{"formula": "rhombohedral Si7C4Ge3", "sg": "R3m", "xc": "PET-MAD-S 1.6 (machine-learned potential)", "G_VRH [GPa]": 76.38, "Young's modulus (Voigt–Reuss–Hill average) [GPa]": 190.3, "elastic modulus C11 [GPa]": 201.3, "elastic modulus C12 [GPa]": 52.40, "elastic modulus C13 [GPa]": 84.19, "elastic modulus C33 [GPa]": 321.2}
{"formula": "monoclinic LaTaO4 (lanthanum tantalate)", "sg": "C2/c", "xc": "PBE", "elastic-constant Debye temperature TD [K]": 356.0}
{"formula": "rhombohedral AlBN2", "sg": "R3m", "case": "under uniaxial strain of +0.5% in the [0001] direction", "xc": "LDA", "remark": "doubtful", "hole effective mass (harmonic mean over directions) [m₀]": 0.722}
{"formula": "orthorhombic In4GaAs5", "sg": "Imm2", "xc": "PET-MAD-S 1.6+D3(BJ) (machine-learned potential)", "mean atomic volume [A^3/atom]": 26.8}